We ran DFT-HSE06 on the point defect C<sub>In</sub> in InAl<sub>3</sub>As<sub>4</sub> (P-43m) (an ordered alloy) and found that its d<sub>NN</sub>(C–As) at q = +1 is 2.10 Å, its C displacement from the ideal lattice site, charge state +1 is 0.04 Å, its d<sub>NN</sub>(C–As) at q = 0 is 2.16 Å, its C displacement from the ideal lattice site, charge state 0 is 0.02 Å, its d<sub>NN</sub>(C–As) at q = -1 is 2.23 Å and its C displacement from the ideal lattice site, charge state -1 is 0.01 Å.